{"compound": "oxygen interstitial (O_i) in low-density amorphous InGaZnO4, density 5.53 g/cc", "system": "mean over sites", "method": "HISS + transition-state theory with r2SCAN prefactors", "remark": "a learned potential made the glass; not checked against measurements; it may sooner change its charge at some sites; a lower hop is often missed", "log₁₀(k/s⁻¹) for the lowest-barrier hop of the excess oxide ion, q = -2, 100 °C": -2.1, "log₁₀(k/s⁻¹) for the lowest-barrier hop of the excess oxide ion, q = -2, 250 °C": 2.2, "log₁₀(k/s⁻¹) for the lowest-barrier hop of the excess oxide ion, q = -2, 400 °C": 4.6}